Computed values

* hydroxylated wurtzite ZnO(0001), with 5.6 bridging OH per nm², surface O atom (bonded to 2 H and Zn; donating an H bond to O, donating an H bond to S; 0.6 Å above the adsorbate-free surface's top heavy atom) beside reacted H2S (split into SH (on Zn) and H (on O)), coverage 0.92 per nm²: r²SCAN ΔSCF on r²SCAN+rVV10 geometries (remark: its lab check passed, but had no case like this; the slab has an unscreened polarization field; other products may be lower) relaxation contribution to the O 1s chemical shift with respect to the substrate peak 1.65 eV
* quartz (SiO2) in P3221, V_{O}-Al_{Si}, charge +1, atom: O with 1 Si at 1.61 Å and 1 Al at 1.68 Å, 1.7 Å from the defect: r²SCAN ΔSCF (remark: such values missed their lab check) core-hole screening component of the oxygen 1s XPS chemical shift vs. the defect-free crystal -0.09 eV